Calculated properties

Within rVV10, SrClI (space group Pnma, No. 62) (remark: without LO-TO splitting) is found to have a highest-frequency Γ mode without LO–TO splitting of 184 1/cm.
Within DFT (PBEsol), KCdSbCl6 (space group P312) (-2% biaxial strain in the (0001) plane) (remark: without LO-TO splitting) is found to have a highest-frequency Γ mode without LO–TO splitting of 249 1/cm.
Within PET-OMat-S (machine-learned potential), MgInAlSe₄ (magnesium indium aluminum selenide) (space group I4̄, No. 82) (remark: without LO-TO splitting) is found to have a highest-frequency Γ mode without LO–TO splitting of 353 1/cm.
MgY₂F₈ (magnesium yttrium fluoride) (space group C2/m, No. 12) (+1.5% uniaxial strain along [010]) was studied in r2SCAN meta-GGA (remark: without LO-TO splitting), where its highest-frequency Γ mode without LO–TO splitting equals 610 1/cm.
MoCs₂OF₅ (space group I4mm, No. 107) (-3.6% biaxial strain in the (001) plane, other dimensions held) was studied in r2SCAN meta-GGA (remark: without LO-TO splitting), where its highest-frequency Γ mode without LO–TO splitting equals 956 1/cm.
LiAgSe (space group F-43m) (on the lattice of LiAgTe) was studied in MACE-MPA-0 (machine-learned potential) (remark: without LO-TO splitting), where its highest-frequency Γ mode without LO–TO splitting equals 134 1/cm.
H₅NCl₂ (space group Imm2, No. 44) was studied in vdW-DF3-opt1 (remark: without LO-TO splitting), where its highest-frequency Γ mode without LO–TO splitting equals 3181 1/cm.
ErNbSi (erbium niobium silicide) (space group P4/nmm, No. 129) was studied in PET-OMat-S (machine-learned potential) (remark: without LO-TO splitting), where its highest-frequency Γ mode without LO–TO splitting equals 301 1/cm.
Ti₃Pb intermetallic (space group P6₃/mmc, No. 194) was studied in optB88-vdW (remark: without LO-TO splitting), where its highest-frequency Γ mode without LO–TO splitting equals 244 1/cm.
Within DFT (PBEsol), SnBa₃S₄O (space group R3m, No. 160) (remark: doubtful: two programs disagree under PBEsol; without LO-TO splitting) is found to have a highest-frequency Γ mode without LO–TO splitting of 562 1/cm.
Within r2SCAN meta-GGA, AgInTe2O8 (space group C2/m) (remark: without LO-TO splitting) is found to have a highest-frequency Γ mode without LO–TO splitting of 842 1/cm.
BaAu₂SnS₄ (barium gold tin sulfide) (space group I222, No. 23) was studied in r2SCAN meta-GGA (remark: without LO-TO splitting), where its highest-frequency Γ mode without LO–TO splitting equals 340 1/cm.
SrPdIn intermetallic (space group C2/m, No. 12) was studied in DFT (PBEsol) (remark: without LO-TO splitting), where its highest-frequency Γ mode without LO–TO splitting equals 147 1/cm.
Within HSE06 hybrid DFT, silver gallium ditelluride (space group R3m, No. 160) (on the lattice of AgInTe2) (remark: without LO-TO splitting) is found to have a highest-frequency Γ mode without LO–TO splitting of 218 1/cm.
Within HSE06 hybrid DFT, ZrTe2 (space group Fd-3m) (remark: without LO-TO splitting) is found to have a highest-frequency Γ mode without LO–TO splitting of 214 1/cm.
Within DFT (PBEsol), Ag₅Li intermetallic (space group Pmmm, No. 47) (on the lattice of Ag5Cu) (remark: without LO-TO splitting) is found to have a highest-frequency Γ mode without LO–TO splitting of 353 1/cm.